At the DFT-PBEsol level, an iron-for-molybdenum substitution (FeMo) (site 2 of 2) in molybdenum mononitride (P6_3/mmc) (substitution level 1/16) shows a density of states N(E) averaged over approximately EF ± 0.4 eV of 0.419 states/eV per atom, a spin polarization near EF of 1.00 %, a M_tot per cell of 3.604 μ_B and a maximum spin magnetic moment on a single atom of 2.882 μ_B. According to r2SCAN+D3(BJ), a scandium-for-tantalum substitution (ScTa) in 2Ha-tantalum diselenide (substitution level 1/8) (remark: doubtful: the cells may differ in a second way, such as a distortion that only some of them made, so their differences needn't come from the stated change) has a density of states N(E) averaged over approximately EF ± 0.4 eV of 0.439 states/eV per atom. At the DFT-HSE06 level, La8P3NTe4 (R-3m) shows a density of states N(E) averaged over approximately EF ± 0.4 eV of 0.322 states/eV per atom. At the DFT-PBEsol level, Zr2TaAu2 intermetallic (I4/mmm) shows a density of states N(E) averaged over approximately EF ± 0.4 eV of 0.901 states/eV per atom. At the r2SCAN+SOC level, a cadmium-for-silver substitution (CdAg) in Au2Ag intermetallic (I4/mmm) (substitution level 1/9) shows a density of states N(E) averaged over approximately EF ± 0.4 eV of 0.278 states/eV per atom. At the DFT-PBEsol level, yttrium nickel zinc arsenide (Y2Ni4ZnAs3) (C222) shows a density of states N(E) averaged over approximately EF ± 0.4 eV of 0.560 states/eV per atom. According to DFT-r2SCAN, a tungsten-for-tantalum substitution (WTa) (site 1 of 3) in hafnium tantalum carbide (Hf2Ta5C7) (R-3m) (5% W-doped) has a density of states N(E) averaged over approximately EF ± 0.4 eV of 0.267 states/eV per atom. At the HISS level, a neutral Ni vacancy (site 2 of 2) in Pd2Ni2AgIn5 (P3m1) (30-atom cell) shows a density of states N(E) averaged over approximately EF ± 0.4 eV of 0.312 states/eV per atom.